Calculated properties

HISS predicts that a Si dangling bond (backed by three Si, a model of the Pb1 centre) with added CH3 near the interface of Si<sub>4</sub>O<sub>5</sub>N<sub>2</sub> on Si(001) (1.1 Å into the Si from interface 2) (remark: one site in one model; the site was built around H, so may be tight; a lower structure may be missing; its depth differs with its charge; not checked against measurements) has a passivation reaction energy (negative if exothermic) exchanging atoms with graphite and H2 molecules (Fermi level at mid-gap of Si) of -0.71 eV and a reaction energy ΔE of defect + CH<sub>4</sub> → passivated defect + 1/2 H<sub>2</sub> (Fermi level at Si midgap, negative when exothermic) of 0.75 eV.

HSE06 gives a Ga dangling bond with three N back-bonds and added CH<sub>3</sub> near the Si<sub>3</sub>N<sub>4</sub> interface on the polar faces of GaN (0.6 Å into the GaN from interface 1, the Ga face, (0001), of GaN against Si3N4) (remark: one site in one model; the site was built around H, so may be tight; a lower structure may be missing; its depth differs with its charge; not checked against measurements) a passivation reaction energy (negative if exothermic) exchanging atoms with graphite and H2 molecules (Fermi level at mid-gap of GaN) of 0.65 eV and a reaction energy for defect + CH<sub>4</sub> → passivated defect + 1/2 H<sub>2</sub> (negative if exothermic), Fermi level at midgap of GaN of 2.02 eV.

HSE06 predicts that an O dangling bond (backed by one Si) with added CH3 near the interface of SiO2 on Si0.75Ge0.25(001) strained to Si (5.4 Å into the amorphous SiO2 from interface 1) (remark: one site in one model; the site was built around H, so may be tight; a lower structure may be missing; not checked against measurements) has a passivation reaction energy (negative if exothermic) exchanging atoms with graphite and H2 molecules (Fermi level at mid-gap of Si0.75Ge0.25) of -2.15 eV and a reaction energy for defect + CH<sub>4</sub> → passivated defect + 1/2 H<sub>2</sub> (negative if exothermic), Fermi level at midgap of Si<sub>0.75</sub>Ge<sub>0.25</sub> of -0.78 eV.